| compound | case | functional | remark | result |
|---|---|---|---|---|
| hydroxylated α-quartz SiO2(10-10) with 7.6 vicinal silanols nm⁻² | etch step (*O)Si(OH)3 + H2O(g) + H2O(g) → *OH + H2O(g) + Si(OH)4(g) (H2O breaking the last Si-O back bond, with a second H2O as the proton's relay; once the site has reacted with 2 H2O), 1.31 nm² surface cell | HSE06-D3(BJ)//r2SCAN+rVV10 | r2SCAN+rVV10 missed its lab check on barriers; a higher saddle may lie on the way; other bonds change too | E(TS) − E(adsorbed reactants) 1.64 eV; barrier height relative to the separated reactants 0.32 eV; reverse barrier from the adsorbed products 1.14 eV |
| a free-standing (101) film of 6 cation layers cut from polar orthorhombic (Pmn21) HfO2 | indexed on a 3.4 × 5.1 × 3.8 Å cell, with 1 H2O taken up on each face per 26 Å² cell, faces named by its polarization as cut | r2SCAN on r2SCAN+rVV10 geometries | the same calculation in r2SCAN+rVV10 missed its lab check; the film left that phase as it relaxed, and what it became depends on the search; rough, as the bare film leaves this phase | total-energy change on adsorption per H2O added to the pristine slab (negative if stabilizing) -1.652 eV |